Computed values

Task: estimate the MACE-MPA-0+D3(BJ) (machine-learned potential) result for a neutral antimony-on-arsenic antisite defect in trigonal In₂AsSb (No. 156) (36 atoms per supercell, pure elements as reference).
Answer: ΔEf 0.24 eV